With r2SCAN+rVV10, we obtain for the trigonal B3AsP2 (10-11) surface in P3m1 (remark: may be polar) a surface energy of 2.09 J/m².
Calculations on the monoclinic Cd8Sb2Te5 (111) surface in C2/c with r2SCAN+rVV10 (remark: may be polar) yield a surface energy of 0.43 J/m².
Calculations on BaNiP in Cmce with r2SCAN meta-GGA yield a density of 5.59 g/cm³, an energy above competing phases of -103 meV/atom, a cohesive energy of 4.37 eV/atom and a states at Fermi level of 0.03 per eV per atom.
With r2SCAN+rVV10, we obtain for monoclinic Rh4GeSbAs2 in Pm a density of 9.76 g/cm³, an energy above competing phases of 25 meV/atom, a cohesive energy of 5.08 eV/atom and a states at Fermi level of 0.39 per eV per atom.
With rev-vdW-DF2, we obtain for the tetragonal Hf2Te3 (100) surface in P-4m2 a surface energy of 0.33 J/m².
Calculations on triclinic Nb4SnSrO12 in P-1 with r2SCAN meta-GGA yield a calculated band gap of 2.22 eV.
Calculations on trigonal PaCsSb2 in P-3m1 with r2SCAN+rVV10 yield a volume of 39.9 Å³ per atom.
Calculations on trigonal Ca3TeSe2 in P-3m1 with r2SCAN+rVV10 yield a shear modulus of 33 GPa and a Young's modulus of 82 GPa.
With r2SCAN meta-GGA, we obtain for the orthorhombic NiTiSi (210) surface (spin-restricted) a surface energy of 2.25 J/m².
With r2SCAN+rVV10, we obtain for the WC-type HfS (20-21) surface in P-6m2 a surface energy of 2.14 J/m².
With the study of a defect (r2SCAN, against HSE06's band edges), we obtain for hydrogen in an interstitial position in tetragonal TaCu2AgTe2S2 in I-4m2 a defect's formation energy in mid-gap, under the growth that favours it of 1.94 eV.
With DFT (PBEsol), we obtain for the tetragonal Ni2AcB2 (105) surface in I4/mmm (spin-restricted) a work function of 2.98 eV.